Simulation summary

## amorphous InGaZnO4 (a-InGaZnO4), O atom (bonded to 1 In, 2 Ga and 1 Zn; 3.83 Å from the defect) at an O vacancy holding one H (charge -1; as H on metal; the missing O was bonded to 1 In, 1 Ga and 1 Zn; nearest metals In at 1.8 Å, Zn at 1.9 Å, Ga at 2.1 Å, In at 2.7 Å and In at 3.5 Å)
LAK on r2SCAN geometries results
remark: such values missed their lab check; a learned potential made the glass; it may ionize in a larger cell; metals trap two of the electrons, and in HSE06 such forms are almost never as stable as charge +1
¹⁷O NMR quadrupolar coupling parameter C_Q: -2.89 MHz

## amorphous Ga2O3, O atom (bonded to 3 Ga; 2.70 Å from the defect) at an O vacancy holding one H (charge +1; as H on metal; the missing O was bonded to 3 Ga; nearest metals Ga at 1.7 Å, Ga at 1.9 Å, Ga at 2.1 Å, Ga at 3.3 Å and Ga at 3.4 Å)
LAK on r2SCAN geometries results
remark: such values missed their lab check; a learned potential made the glass
¹⁷O NMR quadrupolar coupling parameter C_Q: 6.24 MHz